DFT results

compound  case  method  remark  result
polar orthorhombic (Pca21) HfO2 with Y on 12.5% of the cation sites and compensating vacancies on 3.12% of the O sites  (111) film at 0% biaxial strain, one quasi-random Hf28Y4O62 cell  r2SCAN+rVV10  -  mean Z* of Y 3.94 e; mean Z* of Hf 5.13 e; mean Z* of O -2.57 e
polar orthorhombic (Pca21) ZrO2 with Y on 6.25% of the cation sites and compensating vacancies on 1.56% of the O sites  (001) film at +1% biaxial strain, one quasi-random Zr30Y2O63 cell  r2SCAN+rVV10  -  mean Z* of Y 3.98 e; mean Z* of Zr 5.34 e; mean Z* of O -2.67 e
charge-compensated Y-doped tetragonal Hf0.5Zr0.5O2 (P42/nmc) with Y on 12.5% of cation sites and vacancies on 3.12% of O sites  clamped to the polar phase's (111) plane at +2% biaxial strain, in its own lowest orientation, one quasi-random Hf14Zr14Y4O62 cell  r2SCAN+rVV10  the tetragonal cell is distorted, and is tetragonal only on average  mean Z* of Y 3.95 e; mean Z* of Hf 5.16 e; mean Z* of Zr 5.28 e; mean Z* of O -2.61 e
tetragonal (P42/nmc) Hf0.5Zr0.5O2 doped with Y on 6.25% of the cation sites, with compensating vacancies on 1.56% and uncompensated vacancies on 3.12% of the O sites  stress-free, one quasi-random Hf15Zr15Y2O61 cell  r2SCAN+rVV10  -  mean Z* of Y 4.01 e; mean Z* of Hf 5.18 e; mean Z* of Zr 5.25 e; mean Z* of O -2.70 e
tetragonal P42/nmc phase of Hf0.5Zr0.5O2 with Y (6.25% of cation sites) and Ti (3.12% of cation sites), charge-balanced by vacancies on 1.56% of the O sublattice  stress-free, one quasi-random Zr15Hf14Y2TiO63 cell  r2SCAN+rVV10  -  mean Z* of Y 4.00 e; mean Z* of Hf 5.31 e; mean Z* of Zr 5.37 e; mean Z* of Ti 4.92 e; mean Z* of O -2.66 e
charge-compensated Y-doped tetragonal HfO2 (P42/nmc) with Y on 6.25% of cation sites and vacancies on 1.56% of O sites  clamped to the polar phase's (111) plane at -2% biaxial strain, in its own lowest orientation, one quasi-random Hf30Y2O63 cell  r2SCAN+rVV10  the tetragonal cell is distorted, and is tetragonal only on average  mean Z* of Y 3.97 e; mean Z* of Hf 5.16 e; mean Z* of O -2.59 e
monoclinic (P21/c) Hf0.5Zr0.5O2 with Y on 6.25% of the cation sites and compensating vacancies on 1.56% of the O sites  clamped to the polar phase's (001) plane at 0% biaxial strain, in its own lowest orientation, one quasi-random Hf15Zr15Y2O63 cell  r2SCAN+rVV10  -  mean Z* of Y 3.91 e; mean Z* of Hf 5.13 e; mean Z* of Zr 5.22 e; mean Z* of O -2.59 e
tetragonal (P42/nmc) HfO2 with Y on 6.25% of the cation sites, Gd on 6.25% of the cation sites and compensating vacancies on 3.12% of the O sites  stress-free, one quasi-random Hf28Y2Gd2O62 cell  r2SCAN+rVV10  the tetragonal cell is distorted, and is tetragonal only on average  mean Z* of Y 3.95 e; mean Z* of Hf 5.20 e; mean Z* of Gd 4.01 e; mean Z* of O -2.60 e
tetragonal polymorph of ZrO2 (P42/nmc) with 6.25% of its cation sites taken by Y and 6.25% by Nb  stress-free, one quasi-random Zr28Y2Nb2O64 cell  r2SCAN+rVV10  -  mean Z* of Y 4.03 e; mean Z* of Zr 5.46 e; mean Z* of Nb 6.10 e; mean Z* of O -2.70 e
m-phase HfO2 (P21/c), Y dopant at 6.25% of cation sites, O vacancies at 1.56% (charge-compensating) and 3.12% (uncompensated) of O sites  stress-free, one quasi-random Hf30Y2O61 cell  r2SCAN+rVV10  -  mean Z* of Y 4.03 e; mean Z* of Hf 5.02 e; mean Z* of O -2.60 e
P21/c ZrO2 co-doped with 12.5% Y and 6.25% Ce on the cation sublattice, charge-compensated by vacancies on 3.12% of O sites  stress-free, one quasi-random Zr26Y4Ce2O62 cell  r2SCAN+rVV10  -  mean Z* of Y 3.98 e; mean Z* of Zr 5.25 e; mean Z* of Ce 5.35 e; mean Z* of O -2.63 e
P21/c Hf0.5Zr0.5O2 co-doped with 6.25% Y and 6.25% Sc on the cation sublattice, charge-compensated by vacancies on 3.12% of O sites  stress-free, one quasi-random Hf14Zr14Y2Sc2O62 cell  r2SCAN+rVV10  -  mean Z* of Y 3.90 e; mean Z* of Hf 5.11 e; mean Z* of Zr 5.17 e; mean Z* of Sc 3.93 e; mean Z* of O -2.57 e
tetragonal (P42/nmc) HfO2 with Y on 6.25% of the cation sites and Ta on 6.25% of the cation sites  clamped to the polar phase's (001) plane at 0% biaxial strain, in its own lowest orientation, one quasi-random Hf28Y2Ta2O64 cell  r2SCAN+rVV10  the tetragonal cell is distorted, and is tetragonal only on average  mean Z* of Y 3.99 e; mean Z* of Hf 5.25 e; mean Z* of Ta 6.14 e; mean Z* of O -2.61 e
polar orthorhombic (Pca21) HfO2 with Y on 6.25% of the cation sites and Ta on 6.25% of the cation sites  stress-free, one quasi-random Hf28Y2Ta2O64 cell  r2SCAN+rVV10  -  mean Z* of Y 4.00 e; mean Z* of Hf 5.22 e; mean Z* of Ta 6.18 e; mean Z* of O -2.60 e
P21/c monoclinic phase of ZrO2 with Y dopants on 12.5% of cation sites and W co-dopants on 6.25%  stress-free, one quasi-random Zr26Y4W2O64 cell  r2SCAN+rVV10  -  mean Z* of Y 4.01 e; mean Z* of Zr 5.32 e; mean Z* of W 6.78 e; mean Z* of O -2.62 e
P21/c ZrO2 co-doped with 6.25% Y and 6.25% Sc on the cation sublattice, charge-compensated by vacancies on 3.12% of O sites  stress-free, one quasi-random Zr28Y2Sc2O62 cell  r2SCAN+rVV10  -  mean Z* of Y 3.96 e; mean Z* of Zr 5.22 e; mean Z* of Sc 3.90 e; mean Z* of O -2.61 e
P21/c monoclinic phase of Hf0.5Zr0.5O2 with Y dopants on 12.5% of cation sites and Nb co-dopants on 12.5%  stress-free, one quasi-random Hf12Zr12Y4Nb4O64 cell  r2SCAN+rVV10  -  mean Z* of Y 3.95 e; mean Z* of Hf 5.24 e; mean Z* of Zr 5.29 e; mean Z* of Nb 6.23 e; mean Z* of O -2.61 e
tetragonal polymorph of Hf0.5Zr0.5O2 (P42/nmc) with 3.12% of its cation sites taken by Y and 3.12% by Ta  stress-free, one quasi-random Hf15Zr15YTaO64 cell  r2SCAN+rVV10  -  mean Z* of Y 3.98 e; mean Z* of Hf 5.33 e; mean Z* of Zr 5.41 e; mean Z* of Ta 6.13 e; mean Z* of O -2.67 e
P21/c monoclinic phase of ZrO2 with Y dopants on 6.25% of cation sites and Ta co-dopants on 6.25%  stress-free, one quasi-random Zr28Y2Ta2O64 cell  r2SCAN+rVV10  -  mean Z* of Y 3.99 e; mean Z* of Zr 5.30 e; mean Z* of Ta 6.32 e; mean Z* of O -2.64 e
polar orthorhombic (Pca21) ZrO2 with Y on 6.25% of the cation sites and Nb on 6.25% of the cation sites  (001) film at 0% biaxial strain, one quasi-random Zr28Y2Nb2O64 cell  r2SCAN+rVV10  -  mean Z* of Y 4.04 e; mean Z* of Zr 5.39 e; mean Z* of Nb 6.26 e; mean Z* of O -2.68 e
polar orthorhombic (Pca21) ZrO2 with Y on 3.12% of the cation sites and Ta on 3.12% of the cation sites  stress-free, one quasi-random Zr30YTaO64 cell  r2SCAN+rVV10  -  mean Z* of Y 4.05 e; mean Z* of Zr 5.38 e; mean Z* of Ta 6.30 e; mean Z* of O -2.68 e
polar orthorhombic (Pca21) ZrO2 with Y on 3.12% of the cation sites and Nb on 3.12% of the cation sites  stress-free, one quasi-random Zr30YNbO64 cell  r2SCAN+rVV10  -  mean Z* of Y 4.05 e; mean Z* of Zr 5.38 e; mean Z* of Nb 6.26 e; mean Z* of O -2.68 e
charge-compensated Y-doped tetragonal Hf0.25Zr0.75O2 (P42/nmc) with Y on 12.5% of cation sites and vacancies on 3.12% of O sites  stress-free, one quasi-random Zr21Hf7Y4O62 cell  r2SCAN+rVV10  the tetragonal cell is distorted, and is tetragonal only on average  mean Z* of Y 3.97 e; mean Z* of Zr 5.36 e; mean Z* of Hf 5.26 e; mean Z* of O -2.67 e
Y,H-codoped t-Hf0.5Zr0.5O2 (P42/nmc) with 3.12% Y on the cation sublattice and 1.56% H on the anion sublattice  stress-free, one quasi-random Zr16Hf15YO63H cell  r2SCAN+rVV10  -  mean Z* of Y 3.88 e; mean Z* of Hf 5.30 e; mean Z* of Zr 5.40 e; mean Z* of O -2.68 e; mean Z* of H -0.95 e